Calculations on fluorite-type NiSi2 with PBE yield a density of states within about 0.2 eV of the Fermi level of 0.303 states/eV per atom and a mean Fermi velocity of 6.866 10⁵ m/s.
With PBEsol, we obtain for bcc Fe (space group Im-3m) (+1.2% uniaxial strain along [001]) a density of states within about 0.2 eV of the Fermi level of 0.953 states/eV per atom, a mean Fermi velocity of 4.138 10⁵ m/s, a spin polarisation near the Fermi level of 44.88 %, a largest spin moment on one atom of 2.090 μB, an energy relative to the unstrained cell of 1.061 meV/atom and a uniaxial stress, positive in tension of 2.586 GPa. In experiments on unstrained Fe (bcc, Im-3m), the ordered moment is 2.2 μB (for Fe, 0 K, neutron diffraction).
With PBEsol, we obtain for MoPtNi (space group No. 44) ([001] axis strained uniaxially by -1%) a density of states within about 0.2 eV of the Fermi level of 0.672 states/eV per atom, a mean Fermi velocity of 4.289 10⁵ m/s, an energy relative to the unstrained cell of 1.567 meV/atom and a uniaxial stress, positive in tension of -3.500 GPa.
Calculations on Cu3Au-type Pt3Sn (external pressure of 6 GPa) with PBE yield a density of states within about 0.2 eV of the Fermi level of 0.294 states/eV per atom and a mean Fermi velocity of 3.113 10⁵ m/s.
With r2SCAN, we obtain for TaRu3 (space group Pm-3m) a density of states within about 0.2 eV of the Fermi level of 1.062 states/eV per atom, a mean Fermi velocity of 5.052 10⁵ m/s, a shear modulus (Hill average) of 135.1 GPa, a Young's modulus (Hill average) of 351.1 GPa, an elastic constant C11 of 408.9 GPa and an elastic constant C12 of 234.3 GPa.
With r2SCAN, we obtain for Ti (space group Fm-3m) a density of states within about 0.2 eV of the Fermi level of 1.562 states/eV per atom, a mean Fermi velocity of 3.515 10⁵ m/s, a shear modulus (Hill average) of 39.54 GPa, a Young's modulus (Hill average) of 106.3 GPa, an elastic constant C11 of 137.8 GPa and an elastic constant C12 of 101.8 GPa. Experiment gives Ti (α, P63/mmc) a shear modulus of 45.6 GPa. Experiment gives Ti (α, hcp, P63/mmc) a Young's modulus of 116 GPa (annealed).
With PBE, we obtain for NbSi4C5 (space group I-4m2) (-0.5% uniaxial strain along [001]) a density of states within about 0.2 eV of the Fermi level of 0.293 states/eV per atom, an energy relative to the unstrained cell of 0.240 meV/atom and a uniaxial stress, positive in tension of -1.308 GPa.
Calculations on LuRu3C (space group Pm-3m) (+2.4% biaxial strain in the (110) plane) with PBEsol yield a density of states within about 0.2 eV of the Fermi level of 0.802 states/eV per atom, an energy relative to the unstrained cell of 22.09 meV/atom and a mean in-plane stress, positive in tension of 10.48 GPa.
Calculations on TiNi3Si3Ge (space group No. 6) with vdW-DF-cx yield a density of states within about 0.2 eV of the Fermi level of 0.567 states/eV per atom.
With r2SCAN, we obtain for TaNbMo3 (space group No. 160) ([1-100] axis strained uniaxially by +3.6%) a density of states within about 0.2 eV of the Fermi level of 0.502 states/eV per atom, an energy relative to the unstrained cell of 14.16 meV/atom and a uniaxial stress, positive in tension of 7.194 GPa.
Calculations on Pt3NiGe2Si2 (space group No. 6) (strained +3% in shear between [010] and [100]) with PBEsol yield a density of states within about 0.2 eV of the Fermi level of 0.284 states/eV per atom, an energy relative to the unstrained cell of 3.247 meV/atom and a shear stress of 2.333 GPa.
Calculations on TiNbN2 (space group No. 123) (+1.6% axial strain along [001] at fixed cross-section) with PBE (remark: doubtful: the k-mesh, or the interpolation on it, may be too coarse) yield a density of states within about 0.2 eV of the Fermi level of 0.501 states/eV per atom and a mean Fermi velocity of 7.168 10⁵ m/s.
Calculations on a freestanding sheet of NbSSe with r2SCAN yield a density of states within about 0.2 eV of the Fermi level of 0.920 states/eV per atom.
Calculations on BAlAsSb (space group No. 25) with PBEsol+SOC (remark: doubtful) yield a density of states within about 0.2 eV of the Fermi level of 0.067 states/eV per atom.
Calculations on NiPbC (space group F-43m) with PBE yield a density of states within about 0.2 eV of the Fermi level of 0.594 states/eV per atom and a mean Fermi velocity of 5.239 10⁵ m/s.
Calculations on In2SbBr (space group No. 187) with LDA yield a density of states within about 0.2 eV of the Fermi level of 0.430 states/eV per atom.
With r2SCAN, we obtain for hcp Cd (space group No. 194) a density of states within about 0.2 eV of the Fermi level of 0.205 states/eV per atom.
Calculations on WMoGe2Si2 (space group No. 38) (+1% isotropic strain within the (001) plane) with r2SCAN (remark: doubtful) yield a density of states within about 0.2 eV of the Fermi level of 0.092 states/eV per atom.
Calculations on ZrWSi2 (space group Pmmm) with r2SCAN+rVV10 yield a density of states within about 0.2 eV of the Fermi level of 0.514 states/eV per atom and a mean Fermi velocity of 5.874 10⁵ m/s.
Calculations on Zr2Fe4SnC (space group No. 123) with PBEsol (remark: doubtful: the average over energy may be far from the value at the Fermi level itself, and can even change the other way) yield a density of states within about 0.2 eV of the Fermi level of 0.287 states/eV per atom.
Calculations on SrNbO3 (space group P4/mbm) (+1.6% uniaxial strain along [001]) with optB88-vdW yield a density of states within about 0.2 eV of the Fermi level of 0.256 states/eV per atom.
Calculations on PbZnTe2 (space group No. 166) with PBE yield a density of states within about 0.2 eV of the Fermi level of 0.209 states/eV per atom, a mean Fermi velocity of 5.912 10⁵ m/s, a shear modulus (Hill average) of 16.92 GPa, a Young's modulus (Hill average) of 45.16 GPa, an elastic constant C11 of 63.78 GPa and an elastic constant C12 of 37.00 GPa.
With PBE+rVV10L, we obtain for NiAs-type MoN (+1.5% isotropic strain within the (0001) plane) a density of states within about 0.2 eV of the Fermi level of 0.488 states/eV per atom, a mean Fermi velocity of 6.731 10⁵ m/s, an energy relative to the unstrained cell of 8.760 meV/atom and a mean in-plane stress, positive in tension of 9.390 GPa.
Calculations on TiSi (space group No. 65) (-1.5% isotropic strain within the (001) plane) with LAK yield a density of states within about 0.2 eV of the Fermi level of 0.514 states/eV per atom, an energy relative to the unstrained cell of 4.112 meV/atom and a mean in-plane stress, positive in tension of -2.760 GPa.
With PBEsol, we obtain for TaCo7 (space group No. 123) (remark: doubtful) a density of states within about 0.2 eV of the Fermi level of 1.030 states/eV per atom and a spin polarisation near the Fermi level of -63.83 %.
With WC, we obtain for face-centered cubic Al (+2% isotropic strain within the (001) plane) a density of states within about 0.2 eV of the Fermi level of 0.394 states/eV per atom and a mean Fermi velocity of 15.05 10⁵ m/s.
With PBE, we obtain for CaTiO2Te (space group No. 156) (strained +6.75% in shear between [0001] and [1-100]) a density of states within about 0.2 eV of the Fermi level of 0.230 states/eV per atom, an energy relative to the unstrained cell of 8.891 meV/atom and a shear stress of 2.261 GPa.
Calculations on Tl2SbBi (space group P4/mmm) (-1% uniaxial strain along [001]) with optB88-vdW yield a density of states within about 0.2 eV of the Fermi level of 0.485 states/eV per atom and a mean Fermi velocity of 6.427 10⁵ m/s.
With r2SCAN, we obtain for BiTaTe4 (space group No. 166) a density of states within about 0.2 eV of the Fermi level of 0.625 states/eV per atom.
Calculations on MoAl3 (space group I4/mmm) (+1.6% uniaxial strain along [110], other dimensions held) with PBE yield a density of states within about 0.2 eV of the Fermi level of 0.817 states/eV per atom, a mean Fermi velocity of 2.850 10⁵ m/s, an energy relative to the unstrained cell of 3.552 meV/atom and a uniaxial stress, positive in tension of 4.470 GPa.
With BLYP, we obtain for Ti2NbN3 (space group No. 164) ([0001] axis strained uniaxially by -1.5%) a density of states within about 0.2 eV of the Fermi level of 0.489 states/eV per atom, an energy relative to the unstrained cell of 2.422 meV/atom and a uniaxial stress, positive in tension of -4.855 GPa.
With LDA (VWN), we obtain for MoNbN2 (space group No. 123) a density of states within about 0.2 eV of the Fermi level of 0.597 states/eV per atom and a mean Fermi velocity of 5.789 10⁵ m/s.